transition-state theory on r2SCAN+rVV10 (no better than guessing on published processes) run on bare Cu(111) versus methylated amorphous SiO2 (a model of SiOCH), with 2.8 Si-CH3 and 1.4 OH per nm², initial uptake of bis(ethylcyclopentadienyl)ruthenium after the inhibitor trichloro(propyl)silane (100 Pa; a layer with a one-molecule gap in each cell wherever it stays), precursor at 10 Pa (remark: this method missed its lab check on sticking probabilities; first steps on ideal surfaces, not a film's selectivity; one patch of a glass that a learned potential made; the slab may have a lower form; this approach missed its lab check on selectivity; uptake on Cu(111) may be too high; uptake on SiOCH may be too high) finished: log10 of the Cu(111)/SiOCH uptake rate ratio at 250 °C = 15.0